First-principles data

| compound | space group | system | method | near-Fermi-level density of states (DOS, window half-width ≈ 0.4 eV) [states/eV per atom] |
|---|---|---|---|---|
| intermetallic Ti6PdBi | Pm-3 | - | optB86b-vdW | 1.178 |
| intermetallic LaHf2Ir2 | I4/mmm | neutral Ir vacancy, 25 atoms/cell | DFT-r2SCAN | 0.836 |
| L12 Pt3Sn | Pm-3m | Ga substituting for Sn, 1 in 8 | DFT-r2SCAN | 0.353 |
| Al2In4N3P3 | Cm | substitutional Se on the P site (next to 2 Al and 2 In), sublattice concentration 1/9 | optPBE-vdW | 0.084 |